DFT results

NbNiAl2(100) (space group I-4m2), 5.7 Å thick film by PBE -> surface energy 1.89 J/m2
hcp Ni (space group P63/mmc), (10-10) surface, 8.5 Å film by PBEsol -> surface energy 2.33 J/m2 [experiment: Ni (Fm-3m): mean surface energy = 1.86 J/m² (in ultra high vacuum or helium)]
Ni2HgSi (space group P4/mmm), (110) surface, 8.1 Å film by PBE -> surface energy 0.89 J/m2
bronze-phase TiO2(100), 11.8 Å thick film by MACE-MPA-0 (machine-learned potential) -> surface energy 0.66 J/m2 [experiment: TiO2 (rutile, P42/mnm): mean surface energy = 2.2 J/m² (calorimetry)]
TaN (space group P-6m2), (11-20) surface, 7.3 Å film by PET-OMAD-S (machine-learned potential) -> surface energy 3.07 J/m2
Cd3ZnSe4(11-20) (space group P3m1), 4.2 Å thick film by PET-MAD-S 1.6 (machine-learned potential) -> surface energy 0.28 J/m2
MnCo2Ni(110) (space group Pmm2), 8.2 Å thick film by PBE -> surface energy 1.99 J/m2
MoOSe(001) (space group P2_13), 5.6 Å thick film by r²SCAN (remark: doubtful: the cells may differ in a second way, such as a distortion that only some of them made, so their differences needn't come from the stated change) -> surface energy -0.20 J/m2